According to RPBE on r2SCAN geometries, Be diffusing by the vacancy mechanism in CoSi2 (Fm-3m, #225) (on the Si sublattice, in a pair with one Si vacancy) (remark: not checked against measurements) has an E_b(solute–vacancy), with E_b > 0 for attraction of 0.04 eV.

At the PBEsol on r2SCAN geometries level, Y diffusing by the vacancy mechanism in WSi2 (I4/mmm, #139) (on the W sublattice, in a pair with one W vacancy) (remark: not checked against measurements; may not be converged with the cell's size) shows an E_b(solute–vacancy), with E_b > 0 for attraction of 0.25 eV.

According to r2SCAN, Sn diffusing by the vacancy mechanism in HfC (Fm-3m, #225) (on the Hf sublattice, in a pair with one Hf vacancy) (remark: not checked against measurements; a lower resting form isn't counted) has an E_b(solute–vacancy), with E_b > 0 for attraction of 1.42 eV.

At the RPBE on r2SCAN geometries level, Fe diffusing by the vacancy mechanism in TaN (P-6m2, #187) (on the N sublattice, in a pair with one N vacancy) (remark: not checked against measurements; may not be converged with the cell's size) shows an E_b(solute–vacancy), with E_b > 0 for attraction of 2.48 eV.

At the r2SCAN level, Na diffusing by the vacancy mechanism in IrSi (Pnma, #62) (at a Si lattice site with a paired Si vacancy, cell axes ordered b < a < c) (remark: not checked against measurements; may not be converged with the cell's size; the host rearranges differently round the pair and the lone vacancy) shows an E_b(solute–vacancy), with E_b > 0 for attraction of 1.10 eV.

At the r2SCAN level, In diffusing by the vacancy mechanism in ZrB2 (P6/mmm, #191) (on the Zr sublattice, in a pair with one Zr vacancy) (remark: not checked against measurements; may not be converged with the cell's size) shows an E_b(solute–vacancy), with E_b > 0 for attraction of 0.13 eV.

At the r2SCAN level, Ca diffusing by the vacancy mechanism in NbSi2 (P6222, #180) (on the Si sublattice, in a pair with one Si vacancy) (remark: not checked against measurements) shows an E_b(solute–vacancy), with E_b > 0 for attraction of 1.48 eV.

According to RPBE on r2SCAN geometries, Sb migration by the vacancy mechanism in Mo3Si (Pm-3n) (on Mo's site, paired with a vacancy of Mo) (remark: not checked against measurements) has an E_b(solute–vacancy), with E_b > 0 for attraction of 1.51 eV.

At the r2SCAN level, Ge diffusing by the vacancy mechanism in ZrC (Fm-3m, #225) (on the Zr sublattice, in a pair with one Zr vacancy) (remark: not checked against measurements) shows an E_b(solute–vacancy), with E_b > 0 for attraction of 2.69 eV.

According to PBEsol on r2SCAN geometries, In diffusing by the vacancy mechanism in NbN (P-6m2, #187) (on the N sublattice, in a pair with one N vacancy) (remark: not checked against measurements) has an E_b(solute–vacancy), with E_b > 0 for attraction of 0.67 eV.